{"formula": "Cs2PbBrI3(010) slab", "sg": "Immm", "case": "thickness t = 9.3 Å", "xc": "MACE-MPA-0 (machine-learned potential)", "surface energy [J m-2]": 0.1}
{"formula": "TaAu5(10-10) slab", "sg": "P-62m", "case": "thickness t = 17.1 Å", "xc": "vdW-DF3-opt2", "remark": "doubtful: it includes the strain energy of another functional's geometry", "surface energy [J m-2]": 1.5}
{"formula": "GaAlN2", "sg": "Cm", "case": "(010) surface, 6.3 Å film", "xc": "rev-vdW-DF2", "remark": "doubtful: it includes the strain energy of another functional's geometry", "surface energy [J m-2]": 2.2}
{"formula": "FrOsF6(11-20) slab", "sg": "R-3", "case": "thickness t = 4.0 Å", "xc": "r2SCAN+D3(BJ)-ATM", "remark": "doubtful: it includes the strain energy of another functional's geometry", "surface energy [J m-2]": 0.1}
{"formula": "BaPd2Al(100) slab", "sg": "Pmmn", "case": "thickness t = 8.6 Å", "xc": "DFT-LDA", "remark": "doubtful: it includes the strain energy of another functional's geometry", "surface energy [J m-2]": 1.1}
{"formula": "Ti6N5(110) slab", "sg": "C2/m", "case": "thickness t = 4.3 Å", "xc": "DFT (PBEsol)", "surface energy [J m-2]": 2.8}
{"formula": "TiRu6Si5(010) slab", "sg": "Cmmm", "case": "thickness t = 12.4 Å", "xc": "HSE06 hybrid DFT", "remark": "doubtful: it includes the strain energy of another functional's geometry", "surface energy [J m-2]": 1.8}
{"formula": "Ba2SrAg(100) slab", "sg": "Pnma", "case": "thickness t = 8.5 Å", "xc": "vdW-DF-cx", "remark": "doubtful: it includes the strain energy of another functional's geometry", "surface energy [J m-2]": 0.7}